Simulation summary

barium hexafluoroplumbate(IV) (R-3, #148); HSE06; calculated smallest valence-to-conduction band separation at the same k-point: 5.51 eV; calculated band gap including spin-orbit coupling: 5.37 eV; calculated direct gap E_g,dir with spin-orbit coupling included: 5.51 eV
α-LAH (P2_1/c, #14); r2SCAN; calculated smallest valence-to-conduction band separation at the same k-point: 5.41 eV
KHgF6 (P-1); r2SCAN; calculated smallest valence-to-conduction band separation at the same k-point: 0.98 eV; calculated band gap including spin-orbit coupling: 0.94 eV
erbium orthotantalate (C2/c, #15); HSE06 (remark: 4f levels left out); calculated smallest valence-to-conduction band separation at the same k-point: 5.91 eV; calculated band gap including spin-orbit coupling: 5.71 eV; calculated direct gap E_g,dir with spin-orbit coupling included: 5.87 eV
Bi2 Ni1 O6 Sc1 (Pc, #7); HSE06; calculated smallest valence-to-conduction band separation at the same k-point: 1.06 eV; calculated band gap including spin-orbit coupling: 1.04 eV
F5 Lu1 Mn1 (C2/c, #15); HSE06; calculated smallest valence-to-conduction band separation at the same k-point: 5.41 eV
Ag1 Fr5 O2 Po1 (P4/mmm, #123); HSE06; calculated smallest valence-to-conduction band separation at the same k-point: 1.63 eV; calculated band gap including spin-orbit coupling: 1.34 eV; calculated direct gap E_g,dir with spin-orbit coupling included: 1.36 eV
Rb2HfH6 (Ama2); HSE06; calculated smallest valence-to-conduction band separation at the same k-point: 4.05 eV; calculated band gap including spin-orbit coupling: 4.04 eV; calculated direct gap E_g,dir with spin-orbit coupling included: 4.04 eV